{"formula": "PrGaSe2", "sg": "No. 6", "xc": "mBEEF", "largest spin moment on one atom [μB]": 2.072}